1. ordered Hf₀.₇₅Zr₀.₂₅S₂ (space group R3̄m): r2SCAN+D3(BJ) ΔH_f -1.9 eV/atom
2. titanium niobium tantalum carbide TiNb₂TaC₄ (space group P4/mmm): r2SCAN+SOC ΔH_f -0.8 eV/atom
3. AlGeTe3 (space group P-31m): PET-OMAD-S (machine-learned potential) (remark: doubtful: it includes the strain energy of another functional's geometry) ΔH_f -0.2 eV/atom
4. NbMn2S6 (space group C2/m), sheet, 1 layer: LDA (remark: doubtful: it includes the strain energy of another functional's geometry) ΔH_f -0.8 eV/atom
5. WSe3O12 (space group R-3): PBEsol ΔH_f -0.8 eV/atom
6. intermetallic ScZrBi (space group P4/nmm): LDA (remark: doubtful: it includes the strain energy of another functional's geometry) ΔH_f -0.6 eV/atom
7. Cs3AlGa2Bi3H3 (space group R3): SevenNet-l3i5 (machine-learned potential) ΔH_f -0.3 eV/atom
8. hafnium molybdenum tin selenide HfMoSn₃Se₁₀ (space group Cm), 2D sheet, 1 layer: r2SCAN+rVV10 ΔH_f -0.5 eV/atom